DFT results

Within WC, a freestanding sheet of ordered GaTe0.5S0.5 is found to have an EA of 4.29 eV.
The (100) surface of Li2AgAsS4 in I-42m (13.9 Å film) was studied in GGA-PBEsol, where its EA equals 4.63 eV.
The (11-20) surface of InAlAsSb in P3m1 (10.8 Å film) was studied in WC, where its EA equals 3.81 eV.
The (010) surface of In2Ga3N3As2 in Cm (7.2 Å film) was studied in r²SCAN, where its EA equals 4.16 eV.